First-principles data

Crystal & Symmetry & Case & Functional & Remark & Result \\
\hline
fluorinated m-ZrO$_2$($\bar{1}$11) with 18.0 F/nm² & - & reaction Zr(NH2)* + F* + NH3(g) → Zr(NH2)2* + HF(g) at a top Zr atom (originally bonded to 6 F; already out on the surface, 6.4 Å from its lattice site), 1.33 nm² cell of a rebuilt version of the surface & RPBE//r2SCAN+rVV10 & not checked against measurements; a state may be metastable; includes a rearrangement of the surface; the surface has many rebuilt forms, and lower ones may exist; the surface is metastable, as it has a lower form & reaction energy of the ligand's uptake 0.93 eV \\
amorphous phase of In-Ga-Zn-O with 1:2:1 cation stoichiometry & - & O atom (bonded to 2 In and 2 Ga; 2.92 Å from the defect) at an O vacancy holding one H (charge +1; as H on metal; the missing O was bonded to 1 In, 1 Ga and 1 Zn; nearest metals Zn at 2.0 Å, Ga at 2.0 Å, In at 2.9 Å, Ga at 3.1 Å and Ga at 3.2 Å) & LAK on r2SCAN geometries & such values missed their lab check; a learned potential made the glass & ¹⁷O quadrupole coupling C_Q (eQV_zz/h) 2.61 MHz \\
bare amorphous InGaZnO$_4$ & - & one impact of a neutral 15 eV Ar atom, incidence along the surface normal, lateral distance 0.86 Å to the O atom 2.0 Å below the top and 1.02 Å to the Zn atom 2.0 Å below the top, slab temperature 0 K, at peak projectile force & RPBE on r2SCAN geometries & not checked against measurements; one trajectory, not a mean; a learned potential made the glass & potential energy with respect to the substrate at rest and the projectile at infinite separation 10.01 eV \\
shorted metal/ferroelectric/metal capacitor with a tetragonal BaTiO$_3$ (001) film (space group P4mm) between a SrO-ended SrRuO$_3$(001) bottom contact and a Pt(001) top contact & - & 17-cation-plane film with TiO$_2$ terminations, cubic-perovskite SrRuO$_3$ and fcc Pt matched to the film in-plane lattice, sharp interfaces, single domain, P pointing toward the bottom interface after spontaneously switching from the opposite state & PBEsol with a finer k-mesh on r2SCAN+rVV10 geometries & the same calculation in HSE06 missed its lab check; sensitive to spin; a band edge is near the Fermi level in r2SCAN+rVV10, so carriers may spill into the film & n-type Schottky barrier with polarisation pointing away from the interface 0.27 eV; electron barrier Φ$_e$ at the interface with positive bound polarization charge 0.04 eV; hole injection barrier at the electrode from which the polarization points away 1.56 eV; p-type SBH (polarization into the interface) 1.78 eV \\
a single W adatom on Mg(0001) & - & - & RPBE & the same calculation in r2SCAN+rVV10 missed its lab check on barriers; the adatom is metastable, as it's lower once it enters or rearranges the surface & adatom migration barrier for hopping in the most favourable direction 0.070 eV \\
anatase TiO$_2$ (I41/amd) doped with Zr on 3.12% of the Ti sites (9.1×10²⁰ cm⁻³) & - & periodic dopants in charge state q = 0, undoped lattice parameters from r2SCAN, w/o SOC & LAK on r2SCAN geometries & not checked against measurements & number of free charge carriers in the host bands per impurity atom 0.00 \\
clean (110) facet of InAs & - & etch step CH2F2(g) → CH2F (on 1 As) + F (on 1 In) (CH2F2 breaking its C-F bond), cell area 1.57 nm² & HSE06-D3(BJ)//r2SCAN+rVV10 & its k-points omit Γ, so the gap may be too wide & calculated HOMO–LUMO gap of the thin slab before the step, including surface states 1.99 eV; highest occupied level of the slab relative to the vacuum level before reaction -5.54 eV; pre-reaction lowest unoccupied energy level of the slab with respect to vacuum -3.55 eV; calculated energy gap E$_g$ of the thin slab with its surface states at the transition state 2.01 eV; calculated thin-slab band gap including surface states with the products adsorbed 2.01 eV \\
amorphous phase of In-Ga-Zn-O with 3:2:1 cation stoichiometry & - & O atom (neighbours Ga at 1.80 Å (which has 4 O), In at 2.04 Å (5 O), In at 2.13 Å (4 O); 2.54 Å from the defect) at interstitial H (charge -1; as H on metal; nearest metals Zn at 1.8 Å, In at 1.9 Å, Ga at 2.6 Å, Ga at 3.0 Å and In at 3.0 Å) & r2SCAN ΔSCF & not checked against measurements; a learned potential made the glass; usually not the lowest form at this charge; without the cell's charged background, about 0.2 eV higher per unit of positive charge & ΔBE(O 1s) relative to the O mean in the defect-free film -0.10 eV \\
S/NiSi(010) (coverage 0.9 atoms nm⁻², clean starting surface, Pnma cell with b shortest) & - & 1.13 nm² supercell & r2SCAN+rVV10 & a rebuilt layer, which a real surface needn't reach; the starting surface has a lower form & ⟨q$_{Bader}$⟩ before modification, surface Si sites taking up 1 added S 0.30 e; ⟨q$_{Bader}$⟩ after modification, surface Si coordinated by 1 added S 0.86 e; average initial length of the Si–Ni back bonds left unbroken by the modification, for surface Si atoms that bond to 1 added S 2.386 angstrom; mean d(Si–Ni) of intact back bonds, post-modification, surface Si with 1 added S 2.319 angstrom \\
Pca2₁ Hf$_{0.5}$Zr$_{0.5}$O$_2$ with Ba on 6.25% and W on 6.25% of the cation sites & - & stress-free, one Hf$_{14}$Zr$_{14}$Ba$_2$W$_2$O$_{64}$ SQS, homogeneous ferroelectric reversal along the tetragonal-mediated path & GGA-PBEsol & not checked against measurements; the tetragonal structure is distorted & switching barrier E$_b$ 14.5 meV per formula unit; E$_{reversed}$ − E$_{initial}$ (dopants fixed in place) -15.2 meV per formula unit; switched charge density along c divided by two (P$_s$) 45.9 μC/cm² \\
Pb-doped SrTiO$_3$ perovskite (2 Pb replacing Sr per 8 f.u.) & - & single special quasi-random cell, stress-free bulk, Pm, pseudocubic a ≤ b ≤ c, single domain, 0 K, fixed strain & r2SCAN+rVV10 with PBEsol's Born charges and ε∞ & this method missed its lab check; a very soft mode makes the permittivity uncertain along one axis; the cell is polar, so this may be a frozen ferroelectric's response; omits the quantum motion that keeps real SrTiO3 non-polar & lowest principal static dielectric constant 80.4; second-largest principal static dielectric constant 288; maximum static dielectric eigenvalue ε$_{max}$ 1340 \\
Si dangling-bond defect of the Si_2O≡Si type near the interface of HfO$_2$ on Si(001) & - & 0.4 Å into the Si from interface 1, the upper (001) face of Si against HfO2, total charge 0, reaction: Si-H + H2O → Si-OH + H2 & r2SCAN + harmonic transition-state theory & one path at one site in one model; more than one step, with one saddle converged; the reactants have a lower arrangement; the start differs between HSE06 and r2SCAN; only H's modes are counted, with one too many at the saddle; no tunnelling; not checked against measurements & hydrogen-to-deuterium isotope effect on the forward reaction rate at 125 °C 3.6; hydrogen-to-deuterium isotope effect on the forward reaction rate at 400 °C 2.0 \\
Sn substituting for Ni at the Σ9 (221)[1-10] symmetric tilt grain boundary in CsCl-type NiAl & - & 1.35 solute atoms per nm² & LAK + Landauer transport & the same calculation in r2SCAN missed its lab check on pure metals' clean boundaries; a lower structure may exist; may not be converged & RA_doped − RA_clean -0.010 fΩ m²; AR 1.17 fΩ m²; R̄ 55.3 %; G/A (Landauer) 0.4736 ×10¹⁵ S/m² \\
indium zinc oxide (amorphous, 2 In per 1 Zn) & - & O atom (bonded to 4 In; 2.59 Å from the defect) at interstitial H (charge -1; as H on metal; nearest metals In at 1.8 Å, In at 1.8 Å, In at 3.2 Å, In at 3.5 Å and In at 3.6 Å) & HSE06 on r2SCAN geometries & such values missed their lab check; a learned potential made the glass; usually not the lowest form at this charge; includes a lasting rearrangement of the glass & ¹⁷O quadrupole coupling C_Q (eQV_zz/h) -1.43 MHz \\
product complex of the gas-phase reaction Hf(CH3)2Cp2 + Si(NH2)4 → Hf(CH3)2(NH2)Cp + Si(NH2)3(cyclo[CHCHCHCHCH]) & - & singlet; second reactant: a molecular model of an amino group; surface modeled: silicon nitride & PW6B95-D3(BJ)//ωB97X-D3(BJ) & not checked against measurements & enthalpy relative to the separated reactants at 298 K 102.3 kJ/mol \\
amorphous phase of In-Ga-Zn-O with 5:1:3 cation stoichiometry & - & O atom (bonded to 1 Ga and 3 Zn; 2.50 Å from the defect) at interstitial H (charge -1; as a hydroxyl; nearest metals Zn at 2.6 Å, Zn at 2.6 Å, In at 2.6 Å, In at 2.6 Å and Ga at 2.7 Å) & r2SCAN meta-GGA & such values missed their lab check; a learned potential made the glass; metals trap two of the electrons, and in HSE06 such forms are almost never as stable as charge +1; includes a lasting rearrangement of the glass & ¹⁷O quadrupole coupling C_Q (eQV_zz/h) 3.23 MHz; η$_Q$ 0.49 \\
Al$_3$Ir & P6$_3$/mmc & free-standing (0001) slab, 1.93 nm thick,, 15 atomic planes, both surfaces ending in Al 1.32 Å above the adjacent Al/Ir plane as cut, [11$\bar{2}$0] transport direction, at 300 K & PBEsol on rescaled r2SCAN geometries & not checked against measurements & ballistic electrical conductance per unit width with a rigid -0.2 eV shift of the Fermi level 9.09 G₀/nm; ballistic electrical conductance per unit width with a rigid -0.1 eV shift of the Fermi level 8.64 G₀/nm; ballistic electrical conductance per unit width with a rigid +0.1 eV shift of the Fermi level 8.87 G₀/nm; ballistic electrical conductance per unit width with a rigid +0.2 eV shift of the Fermi level 9.13 G₀/nm \\
BN (boron nitride) & - & primary knock-on boron atom, hexagonal BN structure, bonded to 3 N, 192-atom cell at 0 K, at r2SCAN+rVV10's lattice, kicked about 3° off [0001], 88° from pointing at a bonded neighbour, on a line that passes 0.2 Å from the N atom 3.2 Å ahead & r2SCAN molecular dynamics & - & peak kinetic energy of any non-PKA atom (11.9 eV recoil) 1.4 eV; peak kinetic energy of any non-PKA atom (14.3 eV recoil) 1.5 eV; peak kinetic energy of any non-PKA atom (17.2 eV recoil) 1.5 eV; peak kinetic energy of any non-PKA atom (20.6 eV recoil) 1.8 eV; peak kinetic energy of any non-PKA atom (24.8 eV recoil) 4.7 eV; peak kinetic energy of any non-PKA atom (29.7 eV recoil) 8.9 eV \\
indium gallium oxide (amorphous, 1 In per 2 Ga) & - & O atom (bonded to 1 In and 2 Ga; 3.80 Å from the defect) at an O vacancy (charge 0; the missing O was bonded to 2 In and 1 Ga; nearest metals Ga at 1.6 Å, In at 1.7 Å, In at 2.7 Å, In at 2.9 Å and Ga at 3.4 Å) & HSE06 on r2SCAN geometries & such values missed their lab check; a learned potential made the glass & ¹⁷O quadrupole coupling C_Q (eQV_zz/h) 5.12 MHz \\
O vacancy complexed with added hydrogen near the interface of a SiO$_2$ film with its Si(001) substrate & - & a-SiO$_2$ side of interface 1, d = 0.5 Å & HSE06 hybrid DFT & one site in one model; not checked against measurements & energy gained by binding H, relative to interstitial H 2.3 Å into a-SiO$_2$, for E$_F$ at the Si valence-band edge 0.76 eV; E$_{bind}$(H) referenced to H interstitial 2.3 Å deep in a-SiO$_2$, E$_F$ = (E$_V$ + E$_C$)/2 of Si, positive for binding 0.76 eV \\
near-interfacial V_O in an amorphous HfO$_2$/In$_2$O$_3$ bilayer, both layers amorphous & - & interface 1, depth 5.4 Å into a-HfO$_2$, 2 hafnium neighbors & TASK & one site in one model; a nearby site is lower; a lower state of another sort isn't counted; not converged with the cell's size; a lower structure may be missing; the same calculation in HSE06 missed its lab check & effective electron correlation energy, U_eff, of the defect in charge state +1 -0.41 eV \\
tetragonal strontium titanium oxide & I4/mcm & Mo-for-Ti substitution, charge +1, spin 1/2, about C1 symmetry, nucleus: Mo with 6 O at 1.86 to 2.02 Å, part of the defect and with the most spin & PBEsol on HSE06 geometries & some of the distortion may be the host's own & atomic spin population (Voronoi partitioning) 0.466 electrons \\
the reaction Ti(N(CH3)2)3Cp(g) + (CH3)3CNH2(g) → TiN(s) + CpH(g) + CH3C(CH2)CH3(g) + 3 CH3NCH2(g) + 5/2 H2(g) & - & - & r2SCAN+rVV10//rev-vdW-DF2 & this method missed its lab check, putting depositions too far uphill & ΔE$_{elec}$ of reaction 4.27 eV; thermodynamic driving force as ΔG of reaction at 200 °C, each gas at 1 bar -0.44 eV; thermodynamic driving force as ΔG of reaction at 300 °C, each gas at 1 bar -1.24 eV; thermodynamic driving force as ΔG of reaction at 400 °C, each gas at 1 bar -2.04 eV \\
reaction of Al(N(CH$_3$)$_2$)2* with ZrF$_4$* to Al(N(CH$_3$)$_2$)2F* + ZrF$_3$* on the Al-terminated (110) face of D023 ZrAl$_3$ & - & - & rev-vdW-DF2 & this method missed its lab check & activation barrier with respect to the separately adsorbed reactants 0.85 eV \\